At the r2SCAN meta-GGA level, AuCu2Mg (F222) shows a calculated bandgap energy of 0.00 eV.
According to HSE06 hybrid DFT, the (010) surface of CrRu5 (Cm) (5.3 Å film) has a calculated bandgap energy of 0.00 eV.
According to HSE06 hybrid DFT, KLi2LuSb2(11-20) (P-3m1) (11.5 Å film) has a calculated bandgap energy of 1.27 eV.
According to PBEsol+DMFT, the (100) surface of Sc2Mn2Ga2C (C2/m) (4.3 Å film) has a calculated bandgap energy of 0.00 eV.
At the HSE06 hybrid DFT level, the (110) surface of FeRh2In (Fm-3m) (4.4 Å film) shows a calculated bandgap energy of 0.00 eV.
At the HSE06 hybrid DFT level, CdSn2S3 (I4/mmm) shows a calculated bandgap energy of 0.00 eV.
At the MVS level, MnZn6Ga6 (C2/m) shows a calculated bandgap energy of 0.00 eV.
According to r2SCAN meta-GGA, TaNb2Mo3(010) (Cmmm) (9.2 Å film) has a calculated bandgap energy of 0.00 eV.
At the HSE06 hybrid DFT level, Mo2Ge3(100) (C2/m) (11.1 Å film) shows a calculated bandgap energy of 0.00 eV.
According to DFT-LDA, ZrSnO4 (I-4m2) has a calculated bandgap energy of 3.15 eV.
At the TM level, PdNiIn2(110) (Fm-3m) (9.0 Å film) shows a calculated bandgap energy of 0.00 eV.
According to HSE06 hybrid DFT, the (101) surface of Ba4SnP (P4/mmm) (4.6 Å film) has a calculated bandgap energy of 0.00 eV.
At the HSE06 hybrid DFT level, Ba4AgGe(001) (C2/c) (9.2 Å film) shows a calculated bandgap energy of 0.00 eV.
According to HSE06 hybrid DFT, TiBi2(010) (Fddd) (5.1 Å film) has a calculated bandgap energy of 0.00 eV.
At the HISS level, VNi3 (P63/mmc) shows a calculated bandgap energy of 0.00 eV.
According to N12-SX, HfTiSnS6 (R3) has a calculated bandgap energy of 1.07 eV.
According to DFT (PBEsol), Zr3GeO(100) (Cmcm) (3.5 Å film) has a calculated bandgap energy of 0.00 eV.
According to HSE06 hybrid DFT, MgYPd2(110) (P4/mmm) (9.5 Å film) has a calculated bandgap energy of 0.00 eV.
According to HSE06 hybrid DFT, TaW2Mo5 (P4_2/mmc) has a calculated bandgap energy of 0.00 eV.
At the HSE06 hybrid DFT level, Zr7NbNi (Fmm2) shows a calculated bandgap energy of 0.00 eV.
At the PBEsol+SOC level, rock salt NpS(110) (9.6 Å film) shows a calculated bandgap energy of 0.00 eV.
According to r2SCAN+rVV10, Cd2GeSe4(101) (I-42m) (5.2 Å film) has a calculated bandgap energy of 2.40 eV.
According to HSE06 hybrid DFT, La2Rh2Au (P4/mbm) has a calculated bandgap energy of 0.00 eV.
According to HSE06 hybrid DFT, TaNbNi8Al2 (P-4m2) has a calculated bandgap energy of 0.00 eV.